Computed values

Calculations on 4H-stannic sulfide with HSE06+D3(BJ) yield a calculated min. direct gap of 2.411 eV. Experiment gives SnS2 (CdI2 type, P-3m1) a smallest direct gap of 2.88 eV (single crystal, forbidden direct transitions, optical absorption).
With HSE06, we obtain for Pb6SnS7 (R-3m) a calculated min. direct gap of 0.653 eV.
Calculations on magnesium aluminium oxide spinel (-2.4% biaxial strain in the (111) plane) with HSE06 yield a calculated min. direct gap of 7.462 eV.
With evGW0@r2SCAN, we obtain for NaAg2TlCl6 (No. 146) a calculated min. direct gap of 2.792 eV.